Within r²SCAN, a suspended 1.2 nm diameter [100]-oriented nanowire of TaP (#109) (periodic Ta₁₂P₁₂ cell of 24 atoms, current parallel to the wire at 300 K, weighted by atomic-sphere projections) (remark: magnetic here, unlike the bulk, perhaps spuriously; functionals differ widely on its moments; not relaxed again in its lowest spin state; another spin state competes; the k-mesh may miscount a channel) is found to have a ballistic conductance fraction at undercoordinated sites of 66.0 %.

Within r²SCAN, a free-standing 0.95 nm diameter [100] nanowire of IrSi (Pnma) (28 atoms per repeat, as Ir14Si14, 300 K, current along the wire, by projection on atomic spheres) is found to have a ballistic conductance fraction at undercoordinated sites of 89.0 %.

Within r²SCAN, a freestanding (001) thin film (t = 3.06 nm) of NiSi (#62) (44 atomic layers, Si termination top and bottom, bulk-truncated d12(Si–Ni) = 0.59 Å, 300 K, I ∥ [010], site-projected within atomic spheres) (remark: a slightly lower magnetic state may exist) is found to have a fraction of the ballistic conductance carried by layer 19 from the top (Ni) of 3.3 %, a fraction of the ballistic conductance carried by layer 20 from the top (Si) of 0.9 %, a fraction of the ballistic conductance carried by layer 21 from the top (Si) of 0.9 % and a fraction of the ballistic conductance carried by layer 22 from the top (Ni) of 3.4 %.

A freestanding (111) thin film (t = 3.02 nm) of W (#229) (33 monolayers, 300 K, transport along [101̄], projected onto atomic spheres) was studied in r²SCAN, where its relative contribution of atomic layer 1 from the top to the ballistic conductance equals 4.9 %, its relative contribution of atomic layer 2 from the top to the ballistic conductance equals 3.0 %, its relative contribution of atomic layer 3 from the top to the ballistic conductance equals 4.5 %, its relative contribution of atomic layer 4 from the top to the ballistic conductance equals 2.6 %, its relative contribution of atomic layer 5 from the top to the ballistic conductance equals 2.1 % and its relative contribution of atomic layer 6 from the top to the ballistic conductance equals 3.0 %.

A freestanding (110) thin film (t = 2.83 nm) of CuAl₂ (#140) (27 atomic layers, Al termination top and bottom, bulk-truncated d12(Al–Cu) = 0.77 Å, 300 K, I ∥ [001], site-projected within atomic spheres) was studied in r²SCAN, where its fraction of the ballistic conductance carried by layer 1 from the top (Al) equals 1.6 %, its fraction of the ballistic conductance carried by layer 2 from the top (Cu) equals 8.6 %, its fraction of the ballistic conductance carried by layer 3 from the top (Al) equals 1.8 %, its fraction of the ballistic conductance carried by layer 4 from the top (Al) equals 3.3 %, its fraction of the ballistic conductance carried by layer 5 from the top (Al) equals 1.9 % and its fraction of the ballistic conductance carried by layer 6 from the top (Cu) equals 8.1 %.

Within r²SCAN, a freestanding (100) thin film (t = 1.71 nm) of PtAl (#198) (14-atomic-layer slab, both surfaces Al/Pt-terminated and cut 0.92 Å above the next Al/Pt layer, T = 300 K, transport along the lower-conductance in-plane <100> direction, projected onto atomic spheres) is found to have a G_layer/G_total (ballistic, layer 7 from the top, Al/Pt) of 4.4 %, a G_layer/G_total (ballistic, layer 8 from the top, Al/Pt) of 4.6 %, a G_layer/G_total (ballistic, layer 9 from the top, Al/Pt) of 5.4 %, a G_layer/G_total (ballistic, layer 10 from the top, Al/Pt) of 6.1 %, a G_layer/G_total (ballistic, layer 11 from the top, Al/Pt) of 8.1 % and a G_layer/G_total (ballistic, layer 12 from the top, Al/Pt) of 7.2 %.

A freestanding (110) thin film (t = 1.9 nm) of RuAl (#221) (9-atomic-layer slab, ordered H adsorption on the top side at 7.9 × 10¹⁴ atoms/cm², conduction along [001] at 300 K, site-projected within atomic spheres) was studied in r²SCAN (remark: a slightly lower magnetic state may exist), where its relative contribution of adsorbed hydrogen to the ballistic conductance equals 0.1 %, its G_layer/G_total (ballistic, layer 1 from the top, Al/Ru) equals 9.4 %, its G_layer/G_total (ballistic, layer 2 from the top, Al/Ru) equals 9.3 %, its G_layer/G_total (ballistic, layer 3 from the top, Al/Ru) equals 11.1 %, its G_layer/G_total (ballistic, layer 4 from the top, Al/Ru) equals 11.6 % and its G_layer/G_total (ballistic, layer 5 from the top, Al/Ru) equals 11.9 %.

Within r²SCAN, a freestanding (110) thin film (t = 0.43 nm) of Mo₃Si (#223) (5 atomic layers thick, Si-terminated top and bottom, current in the [001] direction at 300 K, site-projected within atomic spheres) is found to have a fraction of the ballistic conductance carried by layer 1 from the top (Si) of 3.5 %, a fraction of the ballistic conductance carried by layer 2 from the top (Mo) of 29.1 % and a fraction of the ballistic conductance carried by layer 3 from the top (Mo) of 34.8 %.

A freestanding (111) thin film (t = 0.92 nm) of Al (#225) (4 monolayers, 300 K, transport along [101̄], projected onto atomic spheres) was studied in r²SCAN, where its relative contribution of atomic layer 1 from the top to the ballistic conductance equals 26.6 % and its relative contribution of atomic layer 2 from the top to the ballistic conductance equals 23.4 %.

Within r²SCAN, a freestanding (0001) thin film (t = 4.12 nm) of WC (#187) (29 atomic layers thick, W-terminated top and bottom, current in the [112̄0] direction at 300 K, site-projected within atomic spheres) is found to have a fraction of the ballistic conductance carried by layer 1 from the top (W) of 12.4 %, a fraction of the ballistic conductance carried by layer 2 from the top (C) of 1.4 %, a fraction of the ballistic conductance carried by layer 3 from the top (W) of 5.1 %, a fraction of the ballistic conductance carried by layer 4 from the top (C) of 0.7 %, a fraction of the ballistic conductance carried by layer 5 from the top (W) of 4.4 % and a fraction of the ballistic conductance carried by layer 6 from the top (C) of 0.7 %.

A freestanding (100) thin film (t = 1.75 nm) of CoSi (#198) (slab of 32 atomic layers ending in Co/Si on each side, both truncated 0.87 Å above the next Co/Si plane, 300 K, current flow along the in-plane <100> axis of higher conductance, resolved by atomic-sphere projection) was studied in r²SCAN (remark: magnetic here, unlike the bulk, perhaps spuriously; functionals differ widely on its moments), where its fraction of the ballistic conductance carried by layer 31 from the top (Si) equals 1.6 % and its fraction of the ballistic conductance carried by layer 32 from the top (Co) equals 8.6 %.

Within r²SCAN, a free-standing 0.37 nm thick (101) film of Mo2N (I41/amd) (6 atomic layers, both faces Mo-terminated and cut 0.94 Å above the next Mo/N layer, 300 K, current along [010], by projection on atomic spheres) (remark: magnetic here, unlike the bulk, perhaps spuriously) is found to have a fraction of the ballistic conductance carried by layer 1 from the top (Mo) of 23.9 %, a fraction of the ballistic conductance carried by layer 2 from the top (Mo) of 22.8 % and a fraction of the ballistic conductance carried by layer 3 from the top (N) of 3.3 %.

Within r²SCAN, a freestanding (111) thin film (t = 1.81 nm) of Ta (#229) (19 monolayers, 300 K, transport along [101̄], projected onto atomic spheres) (remark: magnetic here, unlike the bulk, perhaps spuriously; functionals differ widely on its moments) is found to have a relative contribution of atomic layer 7 from the top to the ballistic conductance of 6.5 %, a relative contribution of atomic layer 8 from the top to the ballistic conductance of 6.5 %, a relative contribution of atomic layer 9 from the top to the ballistic conductance of 6.3 % and a relative contribution of atomic layer 10 from the top to the ballistic conductance of 6.6 %.

Within r²SCAN, a freestanding (111) thin film (t = 1.78 nm) of Ir (#225) (8-atomic-layer slab, ordered N adsorption on the top side at 7.8 × 10¹⁴ atoms/cm², conduction along [101̄] at 300 K, site-projected within atomic spheres) (remark: the adsorbed layer is unstable against desorbing as molecules) is found to have a relative contribution of atomic layer 6 from the top to the ballistic conductance of 11.2 %, a relative contribution of atomic layer 7 from the top to the ballistic conductance of 13.8 % and a relative contribution of atomic layer 8 from the top to the ballistic conductance of 16.1 %.

Within r²SCAN, a free-standing 1.75 nm thick (0001) film of MoP (P-6m2) (11 atomic layers, both faces Mo-terminated, with 5.5 N atoms/nm² adsorbed in an ordered layer on the top face, 300 K, current along [11-20], by projection on atomic spheres) is found to have a relative contribution of adsorbed nitrogen to the ballistic conductance of 0.6 %, a fraction of the ballistic conductance carried by layer 1 from the top (Mo) of 15.8 %, a fraction of the ballistic conductance carried by layer 2 from the top (P) of 0.7 %, a fraction of the ballistic conductance carried by layer 3 from the top (Mo) of 14.4 %, a fraction of the ballistic conductance carried by layer 4 from the top (P) of 0.6 % and a fraction of the ballistic conductance carried by layer 5 from the top (Mo) of 13.8 %.

A freestanding (100) thin film (t = 0.66 nm) of Nb (#229) (4 monolayers, 300 K, transport along [001], projected onto atomic spheres) was studied in r²SCAN (remark: magnetic here, unlike the bulk, perhaps spuriously; functionals differ widely on its moments), where its relative contribution of atomic layer 1 from the top to the ballistic conductance equals 32.9 % and its relative contribution of atomic layer 2 from the top to the ballistic conductance equals 17.1 %.